Q: What does HSE06 ΔSCF on r²SCAN+rVV10 geometries give for a surface Al atom (bonded to F and 3 O, and to C of the adsorbate; 1.5 Å below the adsorbate-free surface's top heavy atom) beside intact adsorbed GaMe3 on a-Al2O3 with F coverage of 7.2 nm⁻² (coverage 0.90 per nm²) (remark: its lab check passed, but had no case like this; one small patch, and a learned potential made the glass; the surface is metastable, as it has a lower form; at best metastable, as a reacted form is lower; a bond of the surface opens)?
A: The core-level Al 2p3/2 binding-energy shift (relative to the substrate's own line) is 0.73 eV.

Q: What does RPBE ΔSCF on r²SCAN+rVV10 geometries give for a surface Al atom (bonded to 6 Ru and 4 Al, and to Ru of the adsorbate; level with the adsorbate-free surface's top heavy atom; one of 2 alike) beside reacted Ru(EtCp)2 (split into C14H17Ru (on Al and Ru) and H (on Ru)) on bare (110) face of RuAl (coverage 1.00 per nm²) (remark: its lab check passed, but had no case like this; other products may be lower)?
A: The core-level Al 2p3/2 binding-energy shift (relative to the substrate's own line) is 0.43 eV.

Task: estimate the PBEsol ΔSCF on r²SCAN+rVV10 geometries result for an Al atom (in CH3Al; bonded to C, and to 3 Ru of the surface) of reacted AlMe3 (split into CH3Al (on Ru) and 2 × CH3 (on Ru)) on bare (0001)-oriented ruthenium surface (coverage 0.99 per nm²) (remark: not checked against measurements; other products may be lower).
Answer: core-level Al 2p3/2 binding-energy shift (relative to Al bonded to 3 C in gaseous AlMe3, after adding the adsorbate-free surface's work function) -1.86 eV

Q: What does PBEsol ΔSCF on r²SCAN+rVV10 geometries give for a surface Al atom (bonded to 6 Ni and 4 Al, and to Cl of the adsorbate; level with the adsorbate-free surface's top heavy atom) beside adsorbed atomic Cl on bare (110) face of NiAl (coverage 1.08 per nm²) (remark: its lab check passed, but had no case like this)?
A: The core-level Al 2p3/2 binding-energy shift (relative to the substrate's own line) is 0.44 eV.

Task: estimate the r²SCAN ΔSCF on r²SCAN+rVV10 geometries result for an Al atom (bonded to O and 2 C, and to O of the surface) of intact adsorbed AlMe2(OiPr) on α-cristobalite SiO2(101) surface with 2.4 OSi(CH3)3 and 2.4 OH groups per nm² (coverage 0.61 per nm²) (remark: not checked against measurements; one of several forms of this termination).
Answer: core-level Al 2p3/2 binding-energy shift (relative to Al bonded to O and 2 C in gaseous AlMe2(OiPr)) -1.88 eV, initial-state part of the Al 2p3/2 shift (relative to Al bonded to O and 2 C in gaseous AlMe2(OiPr)) -0.93 eV and final-state (screening) part of the Al 2p3/2 shift (relative to Al bonded to O and 2 C in gaseous AlMe2(OiPr)) -0.95 eV

Q: What does r²SCAN ΔSCF on r²SCAN+rVV10 geometries give for a surface Al atom (bonded to 4 N, and to Al of the adsorbate; 1.0 Å below the adsorbate-free surface's top heavy atom) beside reacted AlMe2Cl (split into CH3AlCl (on Al and N) and CH3 (on Al)) on bare (10-10) face of AlN (coverage 1.08 per nm²) (remark: its lab check passed, but had no case like this; other products may be lower)?
A: The core-level Al 2p3/2 binding-energy shift (relative to the substrate's own line) is 0.17 eV, the initial-state part of the Al 2p3/2 shift (relative to the substrate's own line) is 0.13 eV and the final-state (screening) part of the Al 2p3/2 shift (relative to the substrate's own line) is 0.04 eV.

Q: What does HSE06 ΔSCF on r²SCAN+rVV10 geometries give for an Al atom (bonded to O and 2 C, and to O of the surface) of intact adsorbed AlMe2(OiPr) on amorphous InGaZnO4 with a surface OH density of 6.9 nm⁻² (coverage 0.86 per nm²) (remark: not checked against measurements; one small patch, and a learned potential made the glass; the surface is metastable, as it has a lower form; a bond of the surface opens)?
A: The core-level Al 2p3/2 binding-energy shift (relative to Al bonded to O and 2 C in gaseous AlMe2(OiPr)) is -1.79 eV.

Q: What does HSE06 ΔSCF on r²SCAN+rVV10 geometries give for an Al atom (bonded to 3 C, and to N of the surface) of intact adsorbed AlMe3 on bare (0001) β-Si3N4 (coverage 0.67 per nm²) (remark: not checked against measurements; the surface is metastable, as it has a lower form; at best metastable, as a reacted form is lower)?
A: The core-level Al 2p3/2 binding-energy shift (relative to Al bonded to 3 C in gaseous AlMe3) is 1.77 eV.

Q: What does RPBE ΔSCF on r²SCAN+rVV10 geometries give for an Al atom (bonded to 3 Cl, and to N of the surface) of intact adsorbed AlCl3 on bare (100) face of TiN (coverage 0.86 per nm²) (remark: not checked against measurements)?
A: The core-level Al 2p3/2 binding-energy shift (relative to Al bonded to 3 Cl in gaseous AlCl3, after adding the adsorbate-free surface's work function) is -4.53 eV.

Q: What does r²SCAN ΔSCF on r²SCAN+rVV10 geometries give for an Al atom (bonded to O and 2 C, and to O of the surface) of intact adsorbed AlMe2(OiPr) on Si(100)(2×1) with 0.5 ML OH and 0.5 ML H paired on each dimer, with OH confined to one side of the row (coverage 0.85 per nm²) (remark: not checked against measurements)?
A: The core-level Al 2p3/2 binding-energy shift (relative to Al bonded to O and 2 C in gaseous AlMe2(OiPr)) is -2.05 eV, the initial-state part of the Al 2p3/2 shift (relative to Al bonded to O and 2 C in gaseous AlMe2(OiPr)) is -0.65 eV and the final-state (screening) part of the Al 2p3/2 shift (relative to Al bonded to O and 2 C in gaseous AlMe2(OiPr)) is -1.40 eV.

Q: What does HSE06 ΔSCF on r²SCAN+rVV10 geometries give for an Al atom (bonded to 3 C, and to O of the surface) of intact adsorbed AlEt3 on clean monoclinic HfO2(-111) surface (coverage 0.76 per nm²) (remark: not checked against measurements)?
A: The core-level Al 2p3/2 binding-energy shift (relative to Al bonded to 3 C in gaseous AlEt3) is -1.57 eV.